{"compound": "SnS2", "system": "sheet", "method": "DFT (PBEsol)", "remark": "without LO-TO splitting", "highest zone-center phonon frequency [cm-1]": 358}